Simulation summary

Compound; Symmetry; Case; Functional; Remark; Result
Ge; -; complex formed by a N substitutional and an Al substitutional, at the measured lattice, charge -1, spin 1/2, about Cs symmetry, nucleus: Ge with 4 Ge at 2.45 Å, 6.22 Å from the atom with the most spin; DD-PBE0 on HSE06 geometries; "this charge is never the stable one; the isotropic part lacks core polarization"; "isotropic ⁷³Ge hyperfine coupling a -11.7 MHz; axial ⁷³Ge hyperfine coupling b (A∥ = a + 2b) -0.87 MHz"
amorphous In-Ga-Zn oxide (In:Ga:Zn = 1:4:1); -; Ga atom (bonded to 4 O at 1.78 to 1.93 Å), defect-free, quenched sample 5; r2SCAN; "such values missed their lab check; a learned potential made the glass"; "quadrupole coupling C_Q of ⁷¹Ga -23.9 MHz; field-gradient asymmetry η 0.51"
Y3Al5O12 garnet; -; Bi incorporated on the Al sublattice, on the 16a site with 6 O neighbours at a mean 1.92 Å; r²SCAN with HSE06 band edges; a further charge may be stable; "highest stable charge 2 e; lowest stable charge 0.00 e"
initially bare monoclinic HfO2(-111), after adding 10.7 HCl per nm²; -; one impact of a neutral 25 eV Ar atom, incident along the normal, on a line that passes 1.65 Å from Cl 1.4 Å below the top and 0.67 Å from H 4.0 Å below the top, slab at 0 K, depths below the host's highest atom, negative above it; r²SCAN molecular dynamics; one trajectory, not a mean; "distance from the projectile to its nearest atom (at 1.2 fs) 3.70 Å; distance from the projectile to its nearest atom (at 7.1 fs) 3.26 Å; distance from the projectile to its nearest atom (at 13 fs) 2.89 Å; distance from the projectile to its nearest atom (at 18.9 fs) 2.65 Å; distance from the projectile to its nearest atom (at 24.9 fs) 2.58 Å; distance from the projectile to its nearest atom (at 30.9 fs) 2.71 Å"
aqueous-phase [Au(NO3)(OH)]−; -; "linear, singlet, ligand bound by 1 O; ligand, in any protonation state: nitrate"; B3LYP-D4/C-PCM with no outer waters; -; "bond length from Au to the ligand's O 2.072 Å; bond length from Au to hydroxide 1.999 Å"
TiAl; P4/mmm, No. 123; isolated 3.01 nm thick (111) slab, indices of the four-atom cell, 13 atomic layers; RPBE on rescaled r²SCAN geometries; functionals differ widely on its moments; density of states at the Fermi level 0.885 states/(eV atom)
Nb; Im-3m, No. 229; vacancy-mediated Ca diffusion, on Nb's site, paired with a vacancy of Nb; r2SCAN; this method missed its lab check on differences between solutes; "activation energy of diffusion with equilibrium vacancies 2.72 eV; activation energy of diffusion at a fixed vacancy concentration -0.06 eV"
Ti2N; P4_2/mnm, No. 136; P at an interstitial site, most stable site, P takes a site of N and pushes that atom out, P next to 6 Ti, host N displaced off the lattice sites; r2SCAN; -; "Bader charge of P -2.20 e; Bader volume of P 21.2 Å³"
TiI4 adsorbed on Si-terminated C54-TiSi2(111) precovered with 8.8 CH3 per nm²; -; 1.36 nm² cell; rev-vdW-DF2; "this method missed its lab check on clean surfaces; the surface itself rearranges; may include a further rebuilding of the surface"; adsorption energy (negative if bound) -0.61 eV
amorphous gallium-zinc oxide (2:1 Ga:Zn); -; "O atom (bonded to 2 Ga and 1 Zn; 3.70 Å from the defect) at an O vacancy (charge 0; the missing O was bonded to 3 Ga; nearest metals Ga at 1.6 Å, Ga at 1.7 Å, Zn at 3.4 Å, Zn at 3.4 Å and Ga at 3.5 Å)"; HSE06 on r²SCAN geometries; "such values missed their lab check; a learned potential made the glass; includes a lasting rearrangement of the glass"; quadrupole coupling C_Q of ¹⁷O 6.13 MHz
amorphous indium-zinc oxide (1:2 In:Zn); -; O atom (bonded to 2 In and 1 Zn at 2.00 to 2.12 Å), defect-free, quenched sample 7; r2SCAN; "such values missed their lab check; a learned potential made the glass; the sign means little, as η is near 1"; "quadrupole coupling C_Q of ¹⁷O 3.24 MHz; field-gradient asymmetry η 0.91"
single Mn atom adsorbed at an A-type, square-microfaceted step of Ir(111); -; -; RPBE; the same calculation in r2SCAN+rVV10 missed its lab check on barriers; "hopping barrier on the upper terrace 0.167 eV; hopping barrier along the step's foot 0.567 eV; barrier for descending the step by a hop, from its upper edge 0.249 eV; Ehrlich-Schwoebel barrier by a hop (descent saddle less terrace saddle) 0.129 eV"
hexagonal La2O3; P-3m1; Hf on La's site next to a vacancy of La, charge -3, spin 1/2, about C1 symmetry, nucleus: La with 7 O at 2.32 to 2.76 Å, 6.77 Å from the atom with the most spin; PBEsol on HSE06 geometries; "not fully relaxed; probably depends on the cell's size"; net spin on the atom (in its Voronoi cell) 0.008 electrons
an O vacancy with added N near the interface of amorphous HfO2 on amorphous SiO2; -; 2.0 Å into the amorphous HfO2 from interface 1; HISS; "one site in one model; the defect moves or rebonds away from this site; a lower structure may be missing; not checked against measurements"; "binding energy (positive if bound) relative to a free N atom (charge +2 before and after) 1.06 eV; binding energy (positive if bound) relative to a free N atom (Fermi level at mid-gap of amorphous HfO2) 4.52 eV"
4H-SiC; -; complex formed by N at an interstitial site and a C self-interstitial, in its lowest form at each charge; HSE06; not checked against measurements; "transition level above the valence band top at a hydrostatic volume change of -1.5% (+1/-1) 2.646 eV; transition level above the valence band top at a hydrostatic volume change of +1.5% (+1/-1) 2.624 eV; transition level above the valence band top at -2% biaxial strain in the (001) plane (+1/-1) 2.417 eV; transition level above the valence band top at +2% biaxial strain in the (001) plane (+1/-1) 2.663 eV; transition level above the valence band top at -1% strain under uniaxial stress along [100] in the most favourable orientation (+1/-1) 2.624 eV; transition level above the valence band top at +1% strain under uniaxial stress along [100] in the most favourable orientation (+1/-1) 2.596 eV"
MoSi2; I4/mmm; V on Si's site; RPBE on r²SCAN geometries; "not checked against measurements; may not be converged with the cell's size"; solution energy (against bulk V and bulk Si) 1.79 eV
Si(100)-(2×1), with one OH and one H on each dimer, and every OH on the same side of the row; -; "S atom (in O2S; bonded to 2 O) of reacted SO2 (inserted into a surface Si-Si bond), coverage 0.85 per nm²"; r²SCAN ΔSCF on r²SCAN+rVV10 geometries; "not checked against measurements; the surface is metastable, as it has a lower form; other products may be lower"; initial-state part of the S 2p3/2 shift (relative to S bonded to 2 O in gaseous SO2) -2.32 eV
bare AlN(10-10); -; "band of the symmetric N-C stretch of CH3 bonded to N (the higher in wavenumber of 2 such; 3 modes per cell) at the reacting site after the step Hf(NMe2)4 → Hf(NMe2)3* + NMe2*, 0.9 nm² cell"; r²SCAN+rVV10; the product may have lower forms; "mean length of the stretching bonds 1.457 Å; Cartesian force constant between the bond's two atoms (along the bond) 18.9 eV/Å²"
amorphous indium-zinc oxide (2:1 In:Zn); -; "In atom (bonded to 6 O; 2.69 Å from the defect) at interstitial H (charge -1; as a hydroxyl; nearest metals In at 2.4 Å, In at 2.7 Å, In at 2.7 Å, In at 2.8 Å and Zn at 2.8 Å)"; HSE06 on r²SCAN geometries; "such values missed their lab check, which had only other elements; a learned potential made the glass; the structure isn't a minimum in HSE06; it may ionize in a larger cell; metals trap two of the electrons, and in HSE06 such forms are almost never as stable as charge +1"; quadrupole coupling C_Q of ¹¹⁵In -209 MHz
TiSi; Pnma, No. 62; vacancy-mediated W diffusion, on Ti's site, paired with a vacancy of Ti, axes b < c < a; r2SCAN; not checked against measurements; solute-vacancy binding energy (positive if they attract) 0.29 eV
bare θ-TaN(0001), ending in Ta; -; Cl atom (bonded to 3 Ta of the surface) of reacted SiMe3Cl (split into C2H6Si (on Ta), CH3 (on Ta) and Cl (on Ta)), coverage 1.12 per nm²; RPBE ΔSCF on r²SCAN+rVV10 geometries; "not checked against measurements; the surface is metastable, as it has a lower form; other products may be lower"; core-level Cl 2p3/2 binding-energy shift (relative to Cl bonded to Si in gaseous SiMe3Cl, after adding the adsorbate-free surface's work function) -0.55 eV
GaN; -; complex formed by F incorporated on the N sublattice and Be incorporated on the Ga sublattice, in its lowest form at each charge; DD-r²SCAN; not checked against measurements; "lowest principal value of the elastic dipole (positive if it expands the crystal) (charge -1, Fermi level at the valence band top) -13.8 eV; middle principal value of the elastic dipole (positive if it expands the crystal) (charge -1, Fermi level at the valence band top) -1.4 eV; highest principal value of the elastic dipole (positive if it expands the crystal) (charge -1, Fermi level at the valence band top) 7.3 eV"
monoclinic (P21/c) ZrO2 with Gd on 12.5% of the cation sites and F on 6.25% of the anion sites; -; stress-free, one quasi-random Zr28Gd4O60F4 cell; PBEsol; not checked against measurements; energy relative to the polar Pca21 phase -40.3 meV per formula unit
bare Co(0001) slab; -; "surface Co atom (bonded to 9 Co, and to F of the adsorbate; 0.1 Å above the adsorbate-free surface's top heavy atom; one of 6 alike) beside intact adsorbed WF6, coverage 1.19 per nm²"; r²SCAN on r²SCAN+rVV10 geometries; partly dissociated, with a bond stretched by over 18%; "Bader charge of Co (ground state) 0.14 e; Bader charge of Co (with the core hole, counting its charge) 0.02 e; local spin moment of Co (ground state) 1.84 μB; local spin moment of Co (with the core hole) 0.53 μB"
antiparallel bilayer of Bi2Se3 sliding from AbCaB CbAcB to AbCaB AcBaC stacking; -; sites lettered from the bottom, anions in capitals; LDA; the same calculation in r2SCAN+rVV10 missed its lab check; width of a shear domain wall (Frenkel-Kontorova model) 3.01 nm
sinoite (Si2N2O); -; B incorporated on the Si sublattice, net spin 2 μB at charge +1 and 1 μB at charge 0; DD-r²SCAN; such barriers missed their lab check, and real ones can be far lower; Marcus capture barrier (hole capture at charge 0) 0.00 eV
rutile SnO2; -; interstitial Fe (Fe_i) diffusion, path: the lowest for long-range travel along one line, charge +3; r2SCAN; "the supercell may bias an open shell's anisotropy; not checked against measurements"; "lowest principal value of the saddle's elastic dipole less the ground state's orientation average (positive if it expands the crystal) 2.3 eV; middle principal value of the saddle's elastic dipole less the ground state's orientation average (positive if it expands the crystal) 2.3 eV; highest principal value of the saddle's elastic dipole less the ground state's orientation average (positive if it expands the crystal) 2.7 eV"
the gas-phase ligand exchange SiH2I2 + SiH2I2 → SiHI3 + SiH3I; -; -; transition-state theory with Eckart tunneling on ωB97M-V//ωB97X-D3(BJ); not checked against measurements; "log10 of the rate constant in cm³ molecule⁻¹ s⁻¹ (100 °C, high-pressure limit) -39.3; log10 of the rate constant in cm³ molecule⁻¹ s⁻¹ (200 °C, high-pressure limit) -34.2; log10 of the rate constant in cm³ molecule⁻¹ s⁻¹ (300 °C, high-pressure limit) -30.9; log10 of the rate constant in cm³ molecule⁻¹ s⁻¹ (400 °C, high-pressure limit) -28.5"
zinc-blende GaP; F-43m; Te on P's site next to a vacancy of Ga, charge +1, spin 3/2, about C3v symmetry, nucleus: P with 4 Ga at 2.35 to 2.38 Å, 6.68 Å from the atom with the most spin, mean of 3 alike; PBEsol on HSE06 geometries; "the ground state is unsure; not a gapped ground state in this method"; net spin on the atom (in its Voronoi cell) 0.018 electrons
joint attack of aqueous HF and H3O⁺ on cluster-modeled low-k organosilicate (Si(OSiH3)2(CH3)-OSiH3) with Si-O bond rupture; -; 3 further explicit waters, etchant at 1 mol/L, its parts already together, a second alternative to the lowest path found, associative path; ωB97M-V/C-PCM//B3LYP-D4; this method missed its lab check; Gibbs energy barrier at 25 °C (largest rise from the reactants or any minimum reached first) 99.5 kJ/mol
one hydrogen atom incorporated on the cobalt sublattice of CoSi2 at 3.8 Å below the Co/Si-terminated (110) face; -; H sits at the side of the vacancy, whose formation is included; r²SCAN+rVV10 on rescaled rev-vdW-DF2 geometries; the same calculation in rev-vdW-DF2 missed its lab check on pure metals; substitution energy (H taken from gaseous ½ H2, Co returned to ferromagnetic solid Co) 2.39 eV
the transition state in the aqueous oxidation of the Ge-Ge bond of Ge(GeH3)2(OH)-GeH3 (a cluster model of germanium) by H2O2 with HCl; -; "3 further explicit waters, etchant at 1 mol/L, its parts already together, one-step oxidation; at this point: 2 Ge-O bonds form, Ge-Ge breaks and O-O breaks"; ωB97M-V/SMD//B3LYP-D4; -; "Ge-Ge Wiberg bond order (bond to the leaving group) 0.88; intrinsic atomic orbital charge on the central Ge 0.51 e; intrinsic atomic orbital charge on the leaving Ge 0.28 e; Ge-O Wiberg bond order (forming bond) 0.34"